Simulation summary

crystal, space group, functional, remark, DOS near EF (about ±0.2 eV) [states/eV per atom], ⟨vF⟩ [10⁵ m/s], degree of spin polarisation around EF [%], largest local spin magnetic moment μ_spin [μB], energy per atom referenced to the Fm-3m structure [meV atom⁻¹]
MnCu2Ga, P4/mmm, DFT-LDA, not the ground state; doubtful: it relaxed to a cell whose proportions differ from the given one's by over 8%, 0.579, 3.127, -53.89, 2.158, -43.37